Calculated properties

Within transition-state theory on ωB97M-V//r²SCAN+rVV10, the reaction O-H* + Hf(NMe2)4 → O-Hf(NMe2)3* + HNMe2 (Hf(NMe2)4 = tetrakis(dimethylamido)hafnium) at a full inhibitor layer of (dimethylamino)trimethylsilane (bound by SiMe3(NMe2) + H* → SiC3H9* + C2H7N; 2.5 per nm²) on amorphous HfO2 surface bearing 6.7 OH groups per nm² (1.19 nm² surface unit cell, gas-phase pressure of 10 Pa) (remark: not checked against measurements; one patch of a glass that a learned potential made; the top may be a constrained point on the way into the layer; with estimated vibrations) is found to have a Arrhenius activation energy of the reaction from the adsorbed state (250 °C) of 1.67 eV, a log10 of the rate constant of the reaction from the adsorbed state in s⁻¹ (250 °C) of -6.3 and a log10 of the reaction probability per collision (250 °C) of -15.8.
the gas-phase ion-pair formation e⁻ + SnMe(SiH3) → SnMe⁺ + SiH3⁻ + e⁻ was studied in PBE0-D3(BJ)//ωB97X-D3(BJ) (remark: not checked against measurements), where its thermochemical threshold energy at 0 K equals 7.63 eV.